First-principles data

| Compound | Case | Method | Remark | Result |
|---|---|---|---|---|
| bare Cu(111) | reaction SiH(NMe2)3 → Si(NMe2)3* + H* (SiH(NMe2)3 = tris(dimethylamino)silane), 0.88 nm² cell | optB88-vdW//r2SCAN+rVV10 | not checked against measurements | reaction energy from the separated reactants to the adsorbed products, with the surface annealed -1.04 eV |
| BF(a) → B(a) + F(a) dissociation step on the Mo(321) facet | - | optB88-vdW//rev-vdW-DF2 | not checked against measurements | ΔE of reaction with adsorbates at infinite separation -0.48 eV |
| H-covered GaN(0001)-2×2 with N adatoms | reaction H* + H* → H2(g) (recombinative desorption) at an adatom and the nearest rest atom (N-H and Ga-H), 1.05 nm² cell | HSE06-D3(BJ)//r2SCAN+rVV10 | r2SCAN+rVV10 missed its lab check on barriers | activation energy 3.20 eV; reverse activation barrier measured from the adsorbed final state 0.25 eV |
| gas-phase dissociation SnMeCl → SnCl + CH3 | - | r2SCAN-D4//ωB97X-D3(BJ) | not checked against measurements | 0 K bond dissociation energy 2.18 eV |